First-principles data

According to optB88-vdW//rev-vdW-DF2, the splitting of adsorbed N₂ into 2 adsorbed nitrogen atoms on the molybdenum (110) surface carrying 7.1 NH species per square nanometer (1.12 nm² cell) (remark: not checked against measurements; the layer has a lower arrangement that the search missed; the search may have missed a lower arrangement of the layer) has an energy change of the surface reaction, each species adsorbed on its own of -2.18 eV.
At the r2SCAN+rVV10 level, the reaction Ru(dmbd)(CO)3 → Ru(dmbd)(CO)2* + CO* (Ru(dmbd)(CO)3 = tricarbonyl(2,3-dimethylbutadiene)ruthenium) at a full inhibitor layer of trimethoxy(propyl)silane (bound by Si(nPr)(OMe)3 → SiC6H15O3* + ½ H2; 1.9 per nm²) on clean Ru(0001) (1.57 nm² cell) (remark: not checked against measurements; the inhibitors move aside, over an unknown barrier) shows a ΔE, separated reactants → adsorbed products of -1.62 eV.
At the optB88-vdW//r2SCAN+rVV10 level, the reaction O-H* + Ru(dmpd)2 → O-Ru(dmpd)* + Hdmpd (Ru(dmpd)2 = bis(2,4-dimethylpentadienyl)ruthenium) at a full inhibitor layer of bis(dimethylamino)dimethylsilane (bound by SiMe2(NMe2)2 + H* → SiC4H12N* + C2H7N; 0.7 per nm²) on methyl-terminated amorphous SiO₂ with residual OH (2.8 Si-CH₃ and 1.4 OH per nm²), a model of SiOCH (1.45 nm² cell) (remark: not checked against measurements; one patch of a glass that a learned potential made; the slab may have a lower form) shows a ΔE, separated reactants → adsorbed products of 1.47 eV and an E(separated products) − E(separated reactants) of 1.28 eV.
At the r2SCAN+rVV10//rev-vdW-DF2 level, the reaction Ti(NH2)CpCl2* → TiCpCl2* + NH2* on N/Ti-terminated TiN(100) (remark: this method puts whole depositions too far uphill) shows an energy change of the surface reaction, each species adsorbed on its own of 0.41 eV.
According to rev-vdW-DF2, the reaction CH3C(CH)O* → CH3C(C)O* + H* on Rh(111) (remark: not checked against measurements) has an energy change of the surface reaction, each species adsorbed on its own of 0.00 eV.
According to HSE06-D3(BJ)//r2SCAN+rVV10, the reaction O-H* + Hf(MeCp)2Me(OMe) → O-Hf(MeCp)2(OMe)* + CH4 (Hf(MeCp)2Me(OMe) = methoxo(methyl)bis(methylcyclopentadienyl)hafnium) on native copper oxide modeled as Cu₂O(100) with 5.6 bridging OH nm⁻² (1.43 nm² cell) (remark: not checked against measurements) has a ΔE, separated reactants → adsorbed products of -2.69 eV, an E(separated products) − E(separated reactants) of -2.45 eV and an energy of desorption of the volatile product of 0.24 eV.
At the ωB97M-V//r2SCAN+rVV10 level, the reaction N-H* + SiHCl3 → N-SiCl3* + H2 on non-crystalline Si₃N₄ with 4.3 surface NH₂ and 4.3 surface NH per square nanometer (1.16 nm² cell) (remark: not checked against measurements; its edge-sharing tetrahedra may be unusually reactive; one patch of a glass that a learned potential made; other bonds change too; the slab has a lower form) shows a ΔE, separated reactants → adsorbed products of -1.20 eV, an E(separated products) − E(separated reactants) of -1.09 eV and an energy of desorption of the volatile product of 0.11 eV.
According to optB88-vdW//rev-vdW-DF2, CH₃CH₂CH₂CH₃(ads) → CH₃CH₂CH₂CH₂(ads) + H(ads) on the Pt(111) surface (remark: not checked against measurements) has an energy change of the surface reaction, each species adsorbed on its own of 0.00 eV.
According to r2SCAN+rVV10, the reaction O-H* + Mo(NtBu)2(NMe2)2 → O-Mo(NtBu)2(NMe2)* + HNMe2 (Mo(NtBu)2(NMe2)2 = bis(tert-butylimido)bis(dimethylamido)molybdenum) on amorphous MoO3 with 4.1 OH per nm² (a model of molybdenum's native oxide) (1.46 nm² cell) (remark: not checked against measurements; one patch of a glass that a learned potential made) has a ΔE, separated reactants → adsorbed products of -2.15 eV, an E(separated products) − E(separated reactants) of -1.34 eV and an energy of desorption of the volatile product of 0.81 eV.
At the optB88-vdW//r2SCAN+rVV10 level, the reaction [C2H5O]* + Ru(tmm)(CO)3 → [C2H5O]Ru(tmm)(CO)2* + CO (Ru(tmm)(CO)3 = tricarbonyl(trimethylenemethane)ruthenium) at a full inhibitor layer of ethanol (bound by EtOH + OH* → C2H5O* + H2O; 4.7 per nm²), less one molecule per cell, on amorphous Ta2O5 with 4.7 OH per nm² (1.27 nm² cell) (remark: not checked against measurements; one patch of a glass that a learned potential made; the slab has a lower form) shows a ΔE, separated reactants → adsorbed products of 0.62 eV and an E(separated products) − E(separated reactants) of 0.83 eV.
According to rev-vdW-DF2, the reaction SiH3OC(CH3)(CHC(CH3)(O))* → SiH2OC(CH3)(CHC(CH3)(O))* + H* on Co(0001) (remark: not checked against measurements; a lower, chelated state may have been missed) has an energy change of the surface reaction, each species adsorbed on its own of -2.36 eV.
According to r2SCAN+rVV10//rev-vdW-DF2, the reaction BH3* → BH2* + H* on Ir(111) precovered with 7.8 F per nm² (1.03 nm² cell) (remark: not checked against measurements) has an energy change of the surface reaction, each species adsorbed on its own of 0.18 eV.
At the optB88-vdW//r2SCAN+rVV10 level, the reaction SnCl4 → SnCl3* + Cl* (opening one of the surface's Si-Si bonds) on H/Si(100)-(2×1) at one H per dimer atom (1.18 nm² cell) (remark: not checked against measurements; other bonds change too) shows a ΔE, separated reactants → adsorbed products of -1.15 eV.
According to r2SCAN+rVV10//rev-vdW-DF2, the reaction NH3* → NH2* + H* on Si-terminated CoSi2(111) (remark: not checked against measurements) has an energy change of the surface reaction, each species adsorbed on its own of -0.49 eV.
At the RPBE//rev-vdW-DF2 level, Co(PF₂)(PF₃)* dissociation into Co(PF₂)* and PF₃* on the Al/Co-terminated CoAl(110) surface (remark: this method puts whole depositions too far uphill) shows an energy change of the surface reaction, each species adsorbed on its own of -0.11 eV.
At the r2SCAN+rVV10//rev-vdW-DF2 level, MoO₂I₂_ads → MoO₂I_ads + I_ads on silicon-terminated tetragonal MoSi₂(112) (remark: this method puts whole depositions too far uphill; the surface itself rearranges) shows an energy change of the surface reaction, each species adsorbed on its own of -1.04 eV.